MeNH2 adsorbed on Si(100)-(2×1), with one H on each dimer atom, molecular adsorbate, areal density 0.85 nm⁻² by r²SCAN+rVV10 -> smallest interatomic distance between non-bonded adsorbate N and surface Si atoms 3.38 Å, largest-magnitude change in C-H bond length on adsorption (signed) -0.008 Å, largest-magnitude change in N-H bond length on adsorption (signed) 0.001 Å, largest-magnitude change in C-N bond length on adsorption (signed) 0.000 Å